[DD-RSH-CAM with spin-orbit coupling] Sc2H3As3O9 in Pnma: computed bandgap = 7.96 eV
[r2SCAN] Li2TaNbO6 (lithium tantalum niobium oxide) in R3 (remark: without LO-TO splitting): top zone-centre optical mode = 902 cm-1
[r2SCAN] L10 NiCu, (110)-oriented surface: specific surface energy = 2.13 J/m^2
[r2SCAN] Rb3Au3In intermetallic in C2/m: magnetization M = 0.00 μB per atom
[r2SCAN] Cr2Rh2C (chromium rhodium carbide) in R-3m: magnetization M = 0.00 μB per atom
[r2SCAN] La3Pd4Zn4 intermetallic in Immm: shear modulus of elasticity = 19 GPa, E-modulus = 54 GPa
[r2SCAN] kesterite Ag2ZnGeS4 in I-4, (121) surface: specific surface energy = 0.49 J/m^2
[r2SCAN] Cs4BaI6 (cesium barium iodide) in R-3c: bulk modulus B = 9 GPa